Calculations on gaseous GaOCl (name: chlorooxogallium) with ωB97X-D3(BJ) yield a Ga–O interatomic distance of 1.641 Å, a Ga–Cl interatomic distance of 2.075 Å and a Cl–Ga–O angle of 180 degrees.
With B3LYP-D4/C-PCM, we obtain for the first transition state for Ga–O bond cleavage in GaF₂(H₂O)-OGa(OH)₂(H₂O) (Ga₂O₃ cluster model) by HF in water (3 further explicit waters, etchant at 1 mol/L, a path on which the metal first binds the new group; at this point: Ga-F forms and H transfer) a Ga–O(leaving group) distance of 1.936 Å, an abs(ν_imag) of 81 1/cm, an internuclear distance of the nascent Ga–F bond of 2.913 Å and an angle of the bond being formed to the leaving-group bond of 78 degrees.
With PBE0-D3(BJ), we obtain for gaseous Ga(dmamp) (dmamp: 1-dimethylamino-2-methyl-2-propoxo) a central-atom-to-ligand Ga-O distance of 1.853 Å, a central-atom-to-ligand Ga-N distance of 2.421 Å, an IAO net atomic charge on the central gallium atom of 0.31 e and a Bader charge of the central Ga atom of 0.65 e.
Calculations on TS2 for cleavage of the Ga–O bond of the Ga₂O₃ model cluster Ga(OH)F(H₂O)-OGa(OH)₂(H₂O) by H₃PO₄ in water (3 further explicit waters, etchant at 1 mol/L, a path on which the metal first binds the new group; at this point: Ga-O breaks) with B3LYP-D4/C-PCM yield a Ga–O(leaving group) distance of 2.682 Å and an abs(ν_imag) of 103 1/cm.
Calculations on the second intermediate in the aqueous cleavage of the Ga-O bond of Ga(OH)2(H2O)-OIn(OH)2(H2O) (a cluster model of an oxide of In, Ga, Zn or Sn, such as IGZO or ITO) by oxalic acid (3 further explicit waters, etchant at 1 mol/L, a path on which the metal first binds the new group; at this point: with the bond whole and a new group other than water on the metal) with B3LYP-D4/C-PCM yield a Ga–O(leaving group) distance of 2.177 Å.
Calculations on the intermediate in the aqueous cleavage of the Ga-O bond of Ga(OH)2(H2O)-OZn(OH)(H2O)2 (a cluster model of an oxide of In, Ga, Zn or Sn, such as IGZO or ITO) by H2O2 (keeping its O-O bond) (3 further explicit waters, etchant at 1 mol/L, a path on which the metal first binds the new group; at this point: with the bond whole and a new group other than water on the metal) with B3LYP-D4/C-PCM yield a Ga–O(leaving group) distance of 1.883 Å.
With B3LYP-D4/C-PCM, we obtain for the intermediate state in Ga-O bond cleavage by H₂PO₄⁻(aq) in Ga₂O₃ represented by the cluster Ga(OH)₂(H₂O)-OGa(OH)₂(H₂O) (3 further explicit waters, etchant at 1 mol/L, a path on which the metal first binds the new group; at this point: with the bond whole and a new group other than water on the metal) a Ga–O(leaving group) distance of 1.905 Å.
With B3LYP-D4/C-PCM, we obtain for the third intermediate in the aqueous cleavage of the Ga-O bond of Ga(OH)2(H2O)-OGa(OH)2(H2O) (a cluster model of Ga2O3) by HO2⁻ (keeping its O-O bond) (3 further explicit waters, etchant at 1 mol/L, a path on which the metal first binds the new group; at this point: with the bond whole and a new group other than water on the metal) a Ga–O(leaving group) distance of 1.902 Å.
Calculations on gaseous Ga(OMe)⁺ (doublet, cation of: methoxogallium) with ωB97X-D3(BJ) yield a Ga–O interatomic distance of 2.264 Å.
Calculations on the second intermediate in the aqueous cleavage of the Ga-O bond of Ga(OH)2(H2O)-OIn(OH)2(H2O) (a cluster model of an oxide of In, Ga, Zn or Sn, such as IGZO or ITO) by HF with H3O⁺ (3 further explicit waters, etchant at 1 mol/L, its parts already together, a path on which the metal first binds the new group; at this point: with the bond whole and a new group other than water on the metal) with B3LYP-D4/C-PCM yield a Ga–O(leaving group) distance of 2.268 Å, a Ga–F bond distance (new bond) of 1.867 Å and a bond angle between the newly attached and departing groups of 174 degrees.
With PBE0-D3(BJ), we obtain for gaseous Ga(OtBu) a central-atom-to-ligand Ga-O distance of 1.788 Å, an IAO net atomic charge on the central gallium atom of 0.41 e and a Bader charge of the central Ga atom of 0.68 e.
With B3LYP-D4/C-PCM, we obtain for the intermediate in the aqueous cleavage of the Ga-O bond of Ga(OH)2(H2O)-OGa(OH)2(H2O) (a cluster model of Ga2O3) by acetic acid (3 further explicit waters, etchant at 1 mol/L, a path on which the metal first binds the new group; at this point: with the bond whole and a new group other than water on the metal) a Ga–O(leaving group) distance of 1.910 Å.